DFT results

AlSb (space group F-43m), interstitial B, with the pure elements as reservoirs by hybrid DFT (HSE06) (remark: a lower state may be missing; not checked against measurements) -> ΔE_f(q = -2) with the Fermi energy at the VBM 6.89 eV
silicon, substitutional Fe impurity, μ_i = μ_i(pure element) for every species by hybrid DFT (HSE06) (remark: a hybrid suits this metal reservoir poorly; not checked against measurements) -> ΔE_f(q = +1) with the Fermi energy at the VBM 2.42 eV